First-principles data

Li2TlGaSe4 [I-4, No. 82]
functional: PET-OMAD-S+D3(BJ) (machine-learned potential)
shear modulus (VRH average): 13.79 GPa
VRH-averaged elastic modulus E: 36.90 GPa
elastic stiffness constant C11: 47.41 GPa
elastic stiffness constant C12: 30.21 GPa
elastic stiffness constant C13: 33.43 GPa
elastic stiffness constant C33: 54.53 GPa